{"compound": "Fe₂Ti₃Sn(PO₄)₆", "space_group": "P1", "method": "r2SCAN+U", "magnetic polarization J [T]": 0.16}
{"compound": "La₂Pd₄Pt₂P", "space_group": "I4/mmm", "method": "r2SCAN", "cell volume per atom [Å³/atom]": 18.8}
{"compound": "La₆Zn₅Bi", "space_group": "Cmmm", "method": "r2SCAN", "formation enthalpy [eV/atom]": -0.44}
{"compound": "AgGa₅Al₄", "space_group": "C2/m", "method": "r2SCAN", "single-crystal elastic constant C44 [GPa]": 22.4, "single-crystal elastic constant C55 [GPa]": 26.3, "single-crystal elastic constant C66 [GPa]": 16.4, "single-crystal elastic constant C15 [GPa]": 7.3, "single-crystal elastic constant C25 [GPa]": 6.4, "single-crystal elastic constant C35 [GPa]": 1.2}
{"compound": "Y2Pd3Si2", "space_group": "C2/m", "method": "r2SCAN", "average atomic basin volume of yttrium from Bader analysis [Å3]": 15.3, "average atomic basin volume of palladium from Bader analysis [Å3]": 20.4, "average atomic basin volume of silicon from Bader analysis [Å3]": 17.5}
{"compound": "Ca₅Ag₂Cd", "space_group": "I4/mcm", "method": "r2SCAN", "formation enthalpy [eV/atom]": -0.29}
{"compound": "La2NiPdN", "space_group": "P4/mmm", "method": "r2SCAN", "reflectivity for light of wavelength 450 nm [%]": 45, "reflectivity for light of wavelength 550 nm [%]": 51, "reflectivity for light of wavelength 633 nm [%]": 52, "reflectivity for light of wavelength 650 nm [%]": 51}
{"compound": "AuSe₄S₂Cl₂", "space_group": "P1̄", "method": "r2SCAN+rVV10", "computed band gap [eV]": 0.40}
{"compound": "La₂RhGa₃", "space_group": "Cm", "method": "r2SCAN", "ħω_p [eV]": 3.13, "rms electron group velocity at EF [×10⁵ m/s]": 3.67, "interconnect figure of merit ρλ [×10⁻¹⁶ Ω m²]": 21.0, "ħω_p,min [eV]": 2.30, "maximum plasma energy ħω_p [eV]": 4.05, "resistivity–mean free path product along the best axis [×10⁻¹⁶ Ω m²]": 13.2}
{"compound": "KF₂", "space_group": "C2", "method": "r2SCAN", "valence band effective density of states Nv at 300 K [cm⁻³]": 1.2e+21, "separation of the two highest valence bands in the VBM spin channel [eV]": 0.01, "energy spacing ΔE between the α- and β-spin valence-band tops [eV]": 0.09}
{"compound": "BaMg₉Au₂", "space_group": "I4₁/amd", "method": "r2SCAN", "shortest Mg–Au bond length [angstrom]": 2.85, "Mg–Mg nearest-neighbor distance [angstrom]": 2.97, "shortest Ba–Mg bond length [angstrom]": 3.77}
{"compound": "PdCrSbO6", "space_group": "P42nm", "method": "r2SCAN+U", "single-crystal elastic constant C11 [GPa]": 256, "single-crystal elastic constant C12 [GPa]": 221, "single-crystal elastic constant C13 [GPa]": 152, "single-crystal elastic constant C33 [GPa]": 480, "single-crystal elastic constant C44 [GPa]": 118, "single-crystal elastic constant C66 [GPa]": 220}
{"compound": "Li₂CoW₂O₈", "space_group": "P1̄", "method": "r2SCAN+U", "Vzz(Li) [×10²¹ V/m²]": -0.054, "lithium electric field gradient (EFG) asymmetry parameter": 0.94, "Li quadrupolar coupling constant CQ (absolute value) [MHz]": 0.052, "highest zero-field quadrupole resonance frequency of the Li nuclei [MHz]": 0.029, "Vzz(Co) [×10²¹ V/m²]": 9.78, "cobalt electric field gradient (EFG) asymmetry parameter": 0.07}
{"compound": "Mg2AlVO6", "space_group": "R3", "method": "r2SCAN", "single-crystal elastic constant C15 [GPa]": 4.5}
{"compound": "DyIrIn", "space_group": "P6̄2m", "method": "r2SCAN", "single-crystal elastic constant C11 [GPa]": 172, "single-crystal elastic constant C12 [GPa]": 104, "single-crystal elastic constant C13 [GPa]": 100, "single-crystal elastic constant C33 [GPa]": 147, "single-crystal elastic constant C44 [GPa]": 49.1}
{"compound": "Hf₃Zr₃GaBi₂", "space_group": "P6̄2m", "method": "r2SCAN", "imaginary part of the interband dielectric function at 0.5 eV": 31, "imaginary part of the interband dielectric function at 0.75 eV": 36, "imaginary part of the interband dielectric function at 1 eV": 35, "imaginary part of the interband dielectric function at 1.25 eV": 35, "imaginary part of the interband dielectric function at 1.5 eV": 29, "imaginary part of the interband dielectric function at 2 eV": 24}
{"compound": "C₁₃H₁₅ClMoO₃", "space_group": "P1̄", "method": "r2SCAN+rVV10 shifted to the HSE06 gap", "principal refractive index at 589 nm (31° from a)": 1.85, "RI at 589 nm (29° from the c axis)": 1.91, "real part of the refractive index at 589 nm with the electric field 54° off the b axis": 1.98}
{"compound": "AgScSbS4", "space_group": "Imma", "method": "r2SCAN", "average atomic basin volume of silver from Bader analysis [Å3]": 22.3, "average atomic basin volume of scandium from Bader analysis [Å3]": 10.2, "average atomic basin volume of antimony from Bader analysis [Å3]": 17.7, "average atomic basin volume of sulfur from Bader analysis [Å3]": 27.1}
{"compound": "RbAlMo₂O₈ (rubidium aluminum molybdate)", "space_group": "P3̄m1", "method": "r2SCAN", "cell volume per atom [Å³/atom]": 16.7}
{"compound": "Ca₂CuTaO₆", "space_group": "P2₁/m", "method": "HSE06", "computed smallest direct gap [eV]": 1.27, "computed Eg (with SOC) [eV]": 1.03, "computed minimum direct band gap with spin-orbit coupling [eV]": 1.27}
{"compound": "FeNi2Pd6", "space_group": "P-3", "method": "r2SCAN", "formation enthalpy [eV/atom]": -0.03}
{"compound": "BaAg10In2", "space_group": "Fmmm", "method": "r2SCAN", "resistivity–mean free path product along the worst axis [×10⁻¹⁶ Ω m²]": 23.0}
{"compound": "MgPaUO₆", "space_group": "P3̄1c", "method": "r2SCAN", "CBM effective mass [m₀]": 25.00}
{"compound": "Ba2GdBiO6", "space_group": "C2/m", "method": "r2SCAN shifted to the HSE06 gap", "static refractive index n(0)": 2.05, "ion-clamped dielectric constant": 4.21, "refractive index at 589 nm": 2.11, "optical anisotropy Δn in the long-wavelength limit": 0.018, "birefringence value (Δn) at λ = 589 nm": 0.020, "Abbe number (νd)": 23}
{"compound": "Sc4BiSbN", "space_group": "Cmcm", "system": "121Sb Mössbauer spectrum", "method": "r2SCAN", "Sb isomer shift δ (vs. InSb) [mm/s]": 1.88, "eQV_zz(Sb) [mm/s]": 1.27, "Vzz(Sb) [×10²¹ V/m²]": -2.91, "antimony electric field gradient (EFG) asymmetry parameter": 0.14}
{"compound": "Fr2ZrS3", "space_group": "Cmcm", "method": "r2SCAN+rVV10", "CBM effective mass [m₀]": 0.92}
{"compound": "CdFe(SO₄)₂", "space_group": "C2/m", "method": "r2SCAN+U", "cell volume per atom [Å³/atom]": 12.4}
{"compound": "Ta4Ni3S16", "space_group": "C2/m", "method": "r2SCAN+rVV10", "resistivity–mean free path product along the worst axis [×10⁻¹⁶ Ω m²]": 620}
{"compound": "NaCu2AsSe4", "space_group": "I-42m", "method": "r2SCAN", "hole eff. mass (ab plane) [m₀]": 0.86, "effective mass of holes in the c direction [m₀]": 0.64}
{"compound": "Zn₆InGa₁₂", "space_group": "R3̄m", "method": "r2SCAN", "Zn 3d electron count per atom (filled states)": 9.9, "occupied Zn 3d band center relative to the Fermi level [eV]": -7.84, "In 5s electron count per atom (filled states)": 1.1, "occupied In 5s band center relative to the Fermi level [eV]": -5.12, "In 5p electron count per atom (filled states)": 1.6, "occupied In 5p band center relative to the Fermi level [eV]": -3.96}
{"compound": "RbLaMnS₃", "space_group": "Cmcm", "method": "r2SCAN+rVV10", "formation enthalpy [eV/atom]": -1.80}
{"compound": "CaNi₄SbAs₂", "space_group": "P4/mmm", "method": "r2SCAN", "Ni 3d electron count per atom (filled states)": 9.0, "occupied Ni 3d band center relative to the Fermi level [eV]": -1.97, "Sb 5s electron count per atom (filled states)": 1.6, "occupied Sb 5s band center relative to the Fermi level [eV]": -10.65, "Sb 5p electron count per atom (filled states)": 3.7, "occupied Sb 5p band center relative to the Fermi level [eV]": -4.48}